Calculated properties

Within DFT (PBEsol), CsAlO2 (cesium aluminum oxide) (space group Fd-3m) (under biaxial strain of +2% in the (001) plane, other dimensions fixed) is found to have a ⟨dNN⟩ of 2.181 Å, a shortest Al nearest-neighbour distance of 1.782 Å and a longest Al–X distance (X = first-shell neighbor) of 1.782 Å.
A free-standing 2D crystal of HfSSe was studied in DFT (PBE) (remark: doubtful), where its ⟨dNN⟩ equals 2.605 Å.
Ti8CN3 (space group P2/m) (+4.5% uniaxial deformation along [010], cell otherwise fixed) was studied in r2SCAN meta-GGA, where its ⟨dNN⟩ equals 2.082 Å, its shortest C nearest-neighbour distance equals 2.104 Å and its longest C–X distance (X = first-shell neighbor) equals 2.147 Å.
Within DFT (PBEsol), MgZn2O3 (space group P3m1) (+2.4% biaxial strain in the (0001) plane, other dimensions held) is found to have a ⟨dNN⟩ of 2.007 Å, a shortest O nearest-neighbour distance of 1.997 Å and a longest O–X distance (X = first-shell neighbor) of 2.016 Å.
Within DFT (PBEsol), ZrTi3Si4 (zirconium titanium silicide) (space group Pmmm) (+2% uniaxial deformation along [100], cell otherwise fixed) is found to have a ⟨dNN⟩ of 2.656 Å, a shortest Ti nearest-neighbour distance of 2.625 Å and a longest Ti–X distance (X = first-shell neighbor) of 2.913 Å.
intermetallic WAl (space group P4/mmm) (in the TiAl lattice) was studied in DFT (PBE), where its ⟨dNN⟩ equals 2.822 Å and its average nearest-neighbor distance at the 12-coordinate W site equals 2.842 Å.
Within DFT (PBEsol), Au3CdSn (space group P3m1) (+2.4% shear strain between [11-20] and [0001]) is found to have a ⟨dNN⟩ of 2.767 Å.
GaAl6As5Sb2 (space group R3m) (+1.6% biaxial strain in the (0001) plane, other dimensions held) was studied in DFT (PBEsol), where its ⟨dNN⟩ equals 2.504 Å, its shortest Al nearest-neighbour distance equals 2.474 Å and its longest Al–X distance (X = first-shell neighbor) equals 2.673 Å.
Ga7AlP8 (gallium aluminum phosphide) (space group P-4m2) (under biaxial strain of +2.4% in the (001) plane, other dimensions fixed) was studied in DFT (PBEsol), where its ⟨dNN⟩ equals 2.394 Å, its shortest Ga nearest-neighbour distance equals 2.394 Å and its longest Ga–X distance (X = first-shell neighbor) equals 2.397 Å.
cubic BaZrO3 (space group Pm-3m) (+2.25% uniaxial deformation along [001], cell otherwise fixed) was studied in r2SCAN meta-GGA, where its ⟨dNN⟩ equals 2.287 Å, its shortest Zr nearest-neighbour distance equals 2.103 Å and its longest Zr–X distance (X = first-shell neighbor) equals 2.150 Å.
Within DFT (PBE), Ba2SrZr2SnO9 (space group P3m1) (under biaxial strain of +2% in the (0001) plane, other dimensions fixed) is found to have a ⟨dNN⟩ of 2.285 Å, a shortest Sr nearest-neighbour distance of 2.895 Å and a longest Sr–X distance (X = first-shell neighbor) of 3.028 Å.
Within DFT-LDA, IrCo4Ni2 (space group Cm) (+5.4% shear strain between [100] and [010]) is found to have a ⟨dNN⟩ of 2.396 Å, a shortest Ir nearest-neighbour distance of 2.452 Å and a longest Ir–X distance (X = first-shell neighbor) of 2.552 Å.